Computed values

Compound, Space group, System, Functional, Remark, Result
rhombohedral lanthanum aluminium oxide, R-3c, "fluorine–vacancy pair moving on the oxygen sublattice, path: the lowest for long-range travel, charge +1", hybrid DFT (HSE06), the pair may not be bound; an unconfirmed saddle; not checked against measurements, activation energy for migration 3.11 eV
Zn(C2H5)(acac)(ads) on Pt(111), -, acac: acetylacetonate, detailed balance with unit sticking on rev-vdW-DF2, "this method missed its lab check on binding energies; a bond is so stretched that an adsorbate may be little more than its pieces; a pose with a barely broken bond is lower; some starts fell apart, so it may be short-lived", base-10 logarithm of the desorption rate constant in s⁻¹ at 200 °C -5.8; base-10 logarithm of the desorption rate constant in s⁻¹ at 300 °C -1.3; base-10 logarithm of the desorption rate constant in s⁻¹ at 400 °C 1.8
RhAl (rhodium aluminide), Pm-3m, aluminum-site iron (FeAl), RPBE on r²SCAN geometries, not checked against measurements, solution energy of Fe relative to bulk Fe and bulk Al 1.74 eV
gas-phase protolysis Ir(CH2CHCHCH2)Cp + HCl → Ir(CH2CHCHCH2)Cl + CpH, -, -, transition-state theory with Eckart tunneling on ωB97M-V//ωB97X-D3(BJ), this method missed its lab check on rates, base-10 logarithm of the limiting high-pressure rate constant k∞ in cm³ molecule⁻¹ s⁻¹ at 100 °C -30.3; base-10 logarithm of the limiting high-pressure rate constant k∞ in cm³ molecule⁻¹ s⁻¹ at 200 °C -26.6; base-10 logarithm of the limiting high-pressure rate constant k∞ in cm³ molecule⁻¹ s⁻¹ at 300 °C -24.1; base-10 logarithm of the limiting high-pressure rate constant k∞ in cm³ molecule⁻¹ s⁻¹ at 400 °C -22.4
AlCl3(ad) → AlCl2(ad) + Cl(ad) on NiAl(110) (Al/Ni-terminated) with dmap precoverage 2.4 nm⁻², -, "1.64 nm² cell, dmap: 1-dimethylamino-2-propoxide", harmonic transition-state theory on optB88-vdW//rev-vdW-DF2, "the same calculation in rev-vdW-DF2 missed its lab check on clean surfaces' barriers; the layer has a lower arrangement that the search missed; the saddle has no imaginary mode on a rigid slab; the layer rearranges into a higher form than its reference, and a lower one may exist; any barrier to entering the layer is left out; may be too fast, as any rise to the separated fragments isn't counted", "log10 of the reactive uptake coefficient at 300 °C, excluding site blocking by the layer 0.0"
(0001)-oriented wurtzite AlN between shorted (111)-oriented platinum electrodes, -, "8 cation planes thick, fcc Pt strained to fit the film, abrupt single-domain model, with 1/3 H added for each outermost cation at its top interface, at the bottom electrode", RPBE on r²SCAN+rVV10 geometries, the same calculation in r2SCAN+rVV10 missed its lab check; an electrode reconstructed; includes any change in the interface's bonding, change in electron Schottky barrier height on polarization reversal (P away from minus toward the electrode) 0.02 eV
perovskite BaTiO3 with 6 Pb for Ba in 8 formula units, -, "one quasi-random cell, stress-free, space group P4mm", r²SCAN+rVV10, not checked against measurements, effective coordination number of Ba 11.6; maximum Ba displacement from the ideal position 0.18 Å; average Ti bond length 1.924 Å; shortest Ti bond length 1.780 Å; effective coordination number of Ti 4.9; maximum Ti displacement from the ideal position 0.29 Å
"HfO2(-111) (monoclinic), bare slab with 0.8 HBr per nm² added", -, "recoil ejection of HfBr from the surface, E_kick = 22.89 eV away from the surface along its normal, on HfBr as a whole incl. bridging ligands, single run, 6 Hf-O and 2 Br-Hf anchoring bonds, Hf 2.03 Å below the topmost atom, 1.31 nm² cell, 0 K, fragment tracked as kicked atoms with attached ligands, dissociated ones removed", r²SCAN molecular dynamics, -, M_frag (atomic spheres) at 116.8 fs 0.00 μB; M_frag (atomic spheres) at 142.3 fs 0.00 μB; M_frag (atomic spheres) at 169.3 fs 0.00 μB; M_frag (atomic spheres) at 200.8 fs 0.00 μB; M_frag (atomic spheres) at 233.8 fs 0.00 μB; M_frag (atomic spheres) at 269.8 fs 0.00 μB
"Sc,W-codoped polar orthorhombic Hf0.5Zr0.5O2 (Pca2₁) with 12.5% Sc and 6.25% W on the cation sites", -, "fully relaxed, single Hf13Zr13Sc4W2O64 SQS", r²SCAN+rVV10, -, volume per cation 33.28 Å³; mean polar shift of the anions from ideal fluorite positions 0.272 Å
"Si-H bond oxidation by peracetic acid (CH3CO3H) together with HF in water, with the SiH2(SiH3)-H cluster representing silicon", -, "3 additional explicit solvent waters, etchant standard state 1 mol/L, etchant pieces together from the start, non-lowest alternative, multistep oxidation", ωB97M-V/C-PCM//B3LYP-D4, this method missed its lab check, Gibbs free energy barrier at 25 °C (largest rise from the reactants or any preceding minimum) 155.3 kJ mol⁻¹
ZrSi2, Cmcm, "C49 structure, axes c < a < b, in tension along [001], other stresses relaxed", DFT (r2SCAN), not checked against measurements; in r2SCAN an instability sets in before the peak, nominal tensile strain at the stress maximum 25 %
Si₂Ge≡Ge• centre near the SiO2/relaxed Si0.25Ge0.75(001) interface, -, "1.4 Å into the Si0.25Ge0.75 from interface 1, total charge 0, reaction: Ge• + HF → Ge-F + H", LC-ωPBE, one path at one site in one model; not checked against measurements, reaction energy at infinite separation of reactants and products 1.17 eV
Pca2_1 Hf0.5Zr0.5O2 (100) slab in vacuum (6 cation layers), -, "polar axis c, Hf and Zr in alternate planes, 1×2 cell, bare, doped with 1 Ta for Hf and 1 N for O per 51 Å² cell, dopants in the outermost cation layer at the face with the lower vacuum level before doping", one-shot HSE06 on r²SCAN+rVV10 orbitals and geometries, not checked against measurements; the doped film is only metastable, "incorporation energy of Ta from monoclinic TaON, with monoclinic HfO2 as by-product -0.162 eV per Ta"
a-InZnO (In:Zn = 2:1), -, "O atom (bonded to 4 In; 3.99 Å from the defect) at interstitial H (charge -1; as H on metal; nearest metals In at 1.8 Å, In at 1.9 Å, Zn at 2.6 Å, In at 3.2 Å and Zn at 3.5 Å)", HSE06 on r²SCAN geometries, such values missed their lab check; a learned potential made the glass; usually not the lowest form at this charge, nuclear quadrupole coupling constant C_Q of ¹⁷O -1.39 MHz
"Ge,Ce co-doped antipolar orthorhombic Pbca ZrO2 with 3.12% Ge and 3.12% Ce on the cation sites", -, "fully relaxed, single Zr30GeCeO64 SQS", r²SCAN+rVV10, -, volume per cation 33.69 Å³
adsorbate-free W(110), -, "Co atom (in C11H10Co2O5; bonded to 4 C and Co, and to 2 W of the surface) of the adsorbed product of the step CCTBA → CO* + C11H10Co2O5* (CCTBA dissociates at its Co-C bond), adsorbed at a surface density of 0.88 × 10¹⁴ per cm²", PBEsol ΔSCF on r²SCAN+rVV10 geometries, "its lab check passed, but had no case like this; its calibration, in a metal, may not carry over; the product may have lower forms; less sure for a transition metal in a compound", "Co 2p3/2 BE (vs. EF, one-point calibration to experiment) 778.95 eV"